Calculated properties

According to r2SCAN, an O atom (bonded to 2 In and 2 Ga; to 1 In, 2 Ga and 1 Zn without the defect; 3.91 Å from the defect) at interstitial H (charge +1; as a hydroxyl; nearest metals In at 2.3 Å, Zn at 2.4 Å, Zn at 2.4 Å, Ga at 2.7 Å and In at 2.8 Å) in a-InGaZnO4 cooled at a rate of 3 × 10¹² K/s (remark: not checked against measurements; a learned potential made the glass; includes a lasting rearrangement of the glass; without the cell's charged background, about 0.2 eV higher per unit of positive charge; with the core hole its sign may differ) has an initial-state O 1s binding-energy shift (relative to its element's mean in the defect-free film) of 0.07 eV and an initial-state O 1s binding-energy shift (relative to the same atom without the defect) of 0.10 eV.